First-principles data

formula	case	functional	net spin on the atom (in its Voronoi cell) [electrons]	net p spin on the atom (in its PAW sphere) [electrons]
monoclinic HfO2	Ru_Hf defect, charge +2, spin 1, about C1 symmetry, nucleus: Hf with 7 O at 2.03 to 2.23 Å, 3.43 Å from the atom with the most spin	HSE06 hybrid DFT	0.002	0.001